Simulation summary

SG4 run on Pt2Sn3 in R-3c, #167, (10-11) surface, 5.6 Å thick layer (remark: doubtful: it includes the strain energy of another functional's geometry) finished: γ_surf = 0.8 J m⁻²
LDA run on CrB-type ScSi, (100) surface, 4.0 Å thick layer (remark: doubtful: it includes the strain energy of another functional's geometry) finished: γ_surf = 2.1 J m⁻²
r2SCAN run on Rh4Ni3Ge in I4/mmm, #139, (100) surface, 3.8 Å thick layer finished: γ_surf = 2.0 J m⁻²
HISS run on La2Pt3NiIn2 in P3m1, (11-20) surface, 11.4 Å film (remark: doubtful: it includes the strain energy of another functional's geometry) finished: γ_surf = 1.2 J m⁻²